| Crystal | Symmetry | Case | Functional | Remark | Result |
|---|---|---|---|---|---|
| Ta$_{2}$W$_{3}$Ge$_{2}$Si$_{8}$ | Fmm2 | biaxially strained by +2% in the (001) plane | MACE-MPA-0 (machine-learned potential) | - | energy relative to the unstrained cell 15.96 meV/atom; mean in-plane stress, positive in tension 8.604 GPa |
| In3GaSe2S2 | P3m1 | +3% biaxial strain in the (0001) plane | rev-vdW-DF2 | - | energy relative to the unstrained cell 11.12 meV/atom; mean in-plane stress, positive in tension 2.082 GPa |
| Pb2ZrTiO6 | P4mm | -2% biaxial strain in the (001) plane | revPBE | doubtful: it includes the strain energy of another functional's geometry | energy relative to the unstrained cell 0.473 meV/atom |
| D023 zirconium trialuminide | - | biaxially strained by +3% in the (001) plane | PET-MAD-S 1.6 (machine-learned potential) | - | energy relative to the unstrained cell 20.14 meV/atom; mean in-plane stress, positive in tension 6.091 GPa |
| hcp silver | - | biaxially strained by +1.5% in the (0001) plane | GFN1-xTB (tight binding) | - | energy relative to the unstrained cell 3.148 meV/atom; mean in-plane stress, positive in tension 1.853 GPa |
| ordered Ge$_{0.5}$Si$_{2.5}$N$_{4}$ | I-4 | biaxially strained by +0.75% in the (100) plane | GFN1-xTB (tight binding) | - | energy relative to the unstrained cell 1.045 meV/atom; mean in-plane stress, positive in tension 2.086 GPa |
| Ga3AlN4 | Cm | +1% biaxial strain in the (001) plane | PET-OMat-S+D3(BJ) (machine-learned potential) | - | energy relative to the unstrained cell 2.349 meV/atom; mean in-plane stress, positive in tension 3.272 GPa |
| K$_{3}$S$_{2}$O | P3 | biaxially strained by -1.6% in the (0001) plane | SevenNet-l3i5 (machine-learned potential) | - | energy relative to the unstrained cell 2.064 meV/atom; mean in-plane stress, positive in tension -0.766 GPa |
| ordered W$_{0.25}$Mo$_{0.75}$S$_{2}$ | Cm | +2% uniaxial deformation along [010] | vdW-DF-cx | - | energy relative to the unstrained cell 4.519 meV/atom; uniaxial stress, positive in tension 4.068 GPa |
| TiSn$_{2}$S$_{3}$Se$_{3}$ | P3m1 | biaxially strained by -2.25% in the (0001) plane | PBE+D3(BJ) | - | energy relative to the unstrained cell 10.79 meV/atom; mean in-plane stress, positive in tension -3.312 GPa |
| beta-silicon nitride | - | biaxially strained by +1.2% in the (0001) plane | LDA | - | energy relative to the unstrained cell 4.906 meV/atom; mean in-plane stress, positive in tension 6.674 GPa |
| ordered Ga$_{1.5}$Al$_{0.5}$O$_{3}$ | Cm | +2% strain along the [001] axis, no transverse cell relaxation | PBEsol | - | energy relative to the unstrained cell 3.955 meV/atom; uniaxial stress, positive in tension 6.546 GPa |
| PbCdF$_{4}$ | P4/mmm | -1.5% uniaxial deformation along [110] | PBE | - | energy relative to the unstrained cell 1.261 meV/atom; uniaxial stress, positive in tension -1.432 GPa |
| Ga$_{2}$Al$_{3}$BAs$_{6}$ | P3m1 | [11-20], [1-100] shear strain component = +0.75% | PBE | - | energy relative to the unstrained cell 0.090 meV/atom; shear stress 0.223 GPa |
| Fe5Co2Ni3 | P4/mmm | +3.38% shear strain between [001] and [110] | EAM (force field) | - | energy relative to the unstrained cell 3.962 meV/atom; shear stress 3.319 GPa |
| ordered In$_{0.5}$Ga$_{0.25}$Al$_{0.25}$N | Pc | biaxially strained by -1.6% in the (001) plane | PET-OMat-S+D3(BJ) (machine-learned potential) | - | energy relative to the unstrained cell 7.289 meV/atom; mean in-plane stress, positive in tension -5.757 GPa |
| ordered Mg$_{0.5}$Zn$_{0.5}$Se | P3m1 | +0.75% uniaxial deformation along [0001] | PBE | - | energy relative to the unstrained cell 0.175 meV/atom; uniaxial stress, positive in tension 0.455 GPa |
| GeSi$_{2}$N$_{4}$ | P2$_{1}$/m | biaxially strained by -0.8% in the (001) plane | PET-OMAD-S+D3(BJ) (machine-learned potential) | - | energy relative to the unstrained cell 1.791 meV/atom; mean in-plane stress, positive in tension -3.299 GPa |
| HfZrTaO6 | P3m1 | +3.38% shear strain between [11-20] and [0001] | PET-MAD-S 1.6 (machine-learned potential) | - | energy relative to the unstrained cell 7.200 meV/atom; shear stress 6.393 GPa |
| ordered Ga$_{0.5}$Al$_{0.5}$P$_{0.25}$Sb$_{0.75}$ | Pm | biaxially strained by +2.25% in the (001) plane | MACE-MPA-0+D3(BJ) (machine-learned potential) | - | energy relative to the unstrained cell 9.326 meV/atom; mean in-plane stress, positive in tension 2.440 GPa |
| BiSb$_{3}$Se$_{3}$Te$_{3}$ | R3m | -0.8% uniaxial deformation along [100] | PET-MAD-S 1.6+D3(BJ) (machine-learned potential) | - | energy relative to the unstrained cell 0.312 meV/atom; uniaxial stress, positive in tension -0.412 GPa |
| SrNb$_{2}$O$_{6}$ (strontium metaniobate) | P4/mmm | biaxially strained by +2.25% in the (001) plane | PBEsol | - | energy relative to the unstrained cell 16.34 meV/atom; mean in-plane stress, positive in tension 8.563 GPa |
| K$_{2}$CdSiSe$_{4}$ | I-4 | +1.5% uniaxial deformation along [110] | PET-OMAD-S (machine-learned potential) | - | energy relative to the unstrained cell -0.302 meV/atom; uniaxial stress, positive in tension -0.225 GPa |
| HfV$_{3}$O$_{8}$ | Pmmm | biaxially strained by +1.5% in the (001) plane | PBEsol | doubtful | energy relative to the unstrained cell 7.942 meV/atom |